Calculations on C 1s core-level photoemission in MgB2C2 (Cmce) (reference: graphite, in space group 194) with r²SCAN yield a binding energy from the valence band top of 281.76 eV, a binding energy shift of -2.64 eV, an initial state part of the shift of -2.42 eV and a screening part of the shift of -0.22 eV. Calculations on the O 1s core level of BaY2O4 (Pnma) with HSE yield a binding energy from the valence band top of 525.91 eV. With r²SCAN, we obtain for Cu 2p core-level photoemission in CuMnO2 (C2/m) (reference: copper, in space group 225) a binding energy from the valence band top of 932.16 eV, a binding energy shift of -0.54 eV, an initial state part of the shift of -1.19 eV and a screening part of the shift of 0.65 eV. Calculations on O 1s core-level photoemission in SnGe3O8 (Immm) (reference: IrO2, in space group 136) with r²SCAN yield a binding energy from the valence band top of 529.13 eV, a binding energy shift of -0.87 eV, an initial state part of the shift of -2.71 eV and a screening part of the shift of 1.84 eV. Calculations on Ti 2p core-level photoemission in Ba4Zr3TiO12 (P4/mmm) (reference: titanium, in space group 194) with r²SCAN yield a binding energy from the valence band top of 455.61 eV, a binding energy shift of 1.81 eV, an initial state part of the shift of 0.17 eV and a screening part of the shift of 1.64 eV. With HSE, we obtain for Pb 4f7/2 core-level photoemission in galena (lead monosulfide) (Fm-3m) a binding energy from the valence band top of 136.09 eV. Calculations on Sc 2p3/2 core-level photoemission in wolframite-type scandium orthoniobate (P2/c) with HSE yield a binding energy from the valence band top of 397.93 eV. With HSE, we obtain for S 2p3/2 core-level photoemission in digold sulfide (Pn-3m) a binding energy from the valence band top of 161.46 eV. Calculations on Se 3d core-level photoemission in alpha-Bi2O2(SeO3) (Aem2) (reference: 2H-NbSe2, in space group 194) with r²SCAN yield a binding energy from the valence band top of 56.66 eV, a binding energy shift of 3.56 eV, an initial state part of the shift of 2.07 eV and a screening part of the shift of 1.48 eV. With HSE, we obtain for Ta 4f7/2 core-level photoemission in gadolinium orthotantalate (P2/c) a binding energy from the valence band top of 22.50 eV. With r²SCAN, we obtain for Al 2p core-level photoemission in Al2Ge2O7 (C2/c) (reference: aluminium, in space group 225) a binding energy from the valence band top of 72.14 eV, a binding energy shift of -0.56 eV, an initial state part of the shift of -3.15 eV and a screening part of the shift of 2.59 eV. With r²SCAN, we obtain for Cd 3d core-level photoemission in CdZn7Se8 (F-43m) (reference: cadmium, in space group 194) a binding energy from the valence band top of 404.20 eV, a binding energy shift of -1.00 eV, an initial state part of the shift of -1.96 eV and a screening part of the shift of 0.97 eV. Calculations on Mg 2p3/2 core-level photoemission in anti-bixbyite trimagnesium dinitride with HSE yield a binding energy from the valence band top of 47.47 eV. Calculations on Ba 3d5/2 core-level photoemission in BaCu3O4 (Cmmm) with HSE yield a binding energy from the valence band top of 774.31 eV. Calculations on Sr 3d5/2 core-level photoemission in strontium zirconium trioxide (P4/mbm) with HSE yield a binding energy from the valence band top of 129.95 eV. Calculations on Al 2p core-level photoemission in GaAl3As4 (P-43m) (reference: aluminium, in space group 225) with r²SCAN yield a binding energy from the valence band top of 72.70 eV, a binding energy shift of 0.00 eV, an initial state part of the shift of -0.63 eV and a screening part of the shift of 0.62 eV. With HSE, we obtain for the Ba 3d5/2 core level of rhombohedral BaBiO3 (R-3) a binding energy from the valence band top of 775.02 eV. Calculations on the O 1s core level of InOF (Fddd) with HSE yield a binding energy from the valence band top of 526.71 eV. Calculations on Ga 2p core-level photoemission in 3R-silver gallate (reference: gallium, in space group 64) with r²SCAN yield a binding energy from the valence band top of 1116.06 eV, a binding energy shift of -0.34 eV, an initial state part of the shift of -2.24 eV and a screening part of the shift of 1.90 eV. Calculations on the Al 2p core level of GdAlO3 perovskite (Pnma) (reference: aluminium, in space group 225) with r²SCAN yield a binding energy from the valence band top of 71.61 eV, a binding energy shift of -1.09 eV, an initial state part of the shift of -3.21 eV and a screening part of the shift of 2.12 eV. With r²SCAN, we obtain for O 1s core-level photoemission in GaAlO3 (R32) (reference: IrO2, in space group 136) a binding energy from the valence band top of 528.51 eV, a binding energy shift of -1.49 eV, an initial state part of the shift of -3.74 eV and a screening part of the shift of 2.25 eV. Calculations on Ta 4f core-level photoemission in wolframite-type scandium orthotantalate (P2/c) (reference: tantalum, in space group 229) with r²SCAN yield a binding energy from the valence band top of 23.35 eV, a binding energy shift of 1.75 eV, an initial state part of the shift of -0.16 eV and a screening part of the shift of 1.91 eV. With HSE, we obtain for the Ti 2p3/2 core level of anatase TiO2 (I41/amd) a binding energy from the valence band top of 455.28 eV. Calculations on In 3d5/2 core-level photoemission in hexagonal gadolinium indate with HSE yield a binding energy from the valence band top of 439.48 eV. With HSE, we obtain for Nb 3d5/2 core-level photoemission in corundum-type Mg4Nb2O9 a binding energy from the valence band top of 202.99 eV.